First-principles data

formula; symmetry; system; theory; remark; E_form [eV]
ScIn2Al2N5; Cm; neutral Sc-on-Al antisite (site 2 of 2), 30-atom cell, from the pure elements; PBEsol; -; -1.70
ZrLa₃Sb₅; P6₃/mcm, No. 193; neutral Sb vacancy (7-fold site), 36-atom simulation cell, with respect to the elemental phases; vdW-DF2; doubtful: it includes the strain energy of another functional's geometry; 1.40
BaSc2Se4O12; P-1; neutral O interstitial, 38-atom cell, from the pure elements; MACE-MPA-0 (machine-learned potential); -; -0.13
Ru₅Ta; C2/c, No. 15; neutral Ta antisite on the Ru site (next to 10 Ru and 2 Ta), 36-atom simulation cell, Ru-rich chemical potentials; HSE06; doubtful: it includes the strain energy of another functional's geometry; -0.24
RhPtGe; F-43m; neutral Pt vacancy, 24-atom cell, from the pure elements; r2SCAN+rVV10+SOC; -; 1.73
ZnCd₂Mg₃Se₆; P3m1, No. 156; neutral Mg vacancy (site 1 of 3), 48-atom simulation cell, with respect to the elemental phases; r2SCAN+D3(BJ)-ATM; doubtful: it includes the strain energy of another functional's geometry; 5.43
La₂BaS₄; Cmcm, No. 63; neutral F interstitial, 28-atom simulation cell, with respect to the elemental phases; N12; doubtful: it includes the strain energy of another functional's geometry; -2.21
PdPt₇Ge₃Si₅; Pm, No. 6; neutral Pt vacancy (next to 4 Ge, 4 Pt and 2 Si), 32-atom simulation cell, with respect to the elemental phases; r2SCAN; -; 1.12
ScTiNi4Ga2; P-6m2; neutral Ni vacancy (next to 3 Ga, 4 Ni, 3 Sc and 1 Ti), 32-atom cell, from the pure elements; SCAN+rVV10; doubtful: it includes the strain energy of another functional's geometry; 1.36
Sn6Ge7Si3; Pm; neutral Si interstitial, 32-atom cell, from the pure elements; HSE06; doubtful: it includes the strain energy of another functional's geometry; 2.38
ordered Sn₀.₁₂₅Ge₀.₈₇₅Se₀.₁₂₅Te₀.₈₇₅; P1, No. 1; neutral Se antisite on the Ge site (site 7 of 7), 32-atom simulation cell, with respect to the elemental phases; r2SCAN; doubtful: it includes the strain energy of another functional's geometry; 1.01
Pt₁₄CrMo; P4/mmm, No. 123; neutral Pt vacancy (site 4 of 5), 32-atom simulation cell, with respect to the elemental phases; r2SCAN; -; 1.12
Ag₃Mg₄Ge; R3̄m, No. 166; neutral Ag vacancy (14-fold site), 32-atom simulation cell, with respect to the elemental phases; PET-OMAD-S (machine-learned potential); -; 0.44
VPt14Zn; P4/mmm; neutral Pt vacancy (site 1 of 5), 32-atom cell, from the pure elements; r2SCAN+D3(BJ)-ATM; -; 0.63
ordered Sc₀.₅Al₀.₅N; Pm, No. 6; neutral Al vacancy (site 1 of 4), 32-atom simulation cell, with respect to the elemental phases; PET-OMat-S (machine-learned potential); -; 8.40
Pt5NiGeSi2; C2; neutral Pt-on-Ge antisite, 36-atom cell, from the pure elements; HSE06; doubtful: it includes the strain energy of another functional's geometry; 2.12
Mo₆CaTe₆; P6̄, No. 174; neutral Ca antisite on the Mo site (site 1 of 2), 26-atom simulation cell, with respect to the elemental phases; HSE06; doubtful: it includes the strain energy of another functional's geometry; 0.35
Ga₂Ru₂Sc; P4/mbm, No. 127; neutral Sc antisite on the Ga site, 30-atom simulation cell, with respect to the elemental phases; r2SCAN; doubtful: the cell's symmetry or starting geometry may have kept it from a lower structure; 0.54
Sn₃GeO₅; P2₁, No. 4; neutral O vacancy (site 2 of 5), 36-atom simulation cell, with respect to the elemental phases; PBEsol; -; 3.23
Cu₂CaP₂; I4/mmm, No. 139; neutral Cu vacancy, 25-atom simulation cell, with respect to the elemental phases; N12; -; 0.18
ordered Zr₀.₅Ti₀.₅TaN₂; Pmm2, No. 25; neutral N vacancy (next to 3 Ta, 1 Ti and 2 Zr), 32-atom simulation cell, with respect to the elemental phases; MS-PBEl; doubtful: it includes the strain energy of another functional's geometry; 2.54
GaRhMg; P31m, No. 157; neutral Rh vacancy (next to 6 Ga and 3 Mg), 27-atom simulation cell, with respect to the elemental phases; PBEsol; -; 1.43
Sc4IrNiCu2; R-3m; neutral Sc-on-Cu antisite, 32-atom cell, from the pure elements; HSE06; doubtful: it includes the strain energy of another functional's geometry; 1.64
AgCu2; I4/mmm; neutral Ag vacancy, 27-atom cell, Cu-rich; HSE06; doubtful: it includes the strain energy of another functional's geometry; 0.94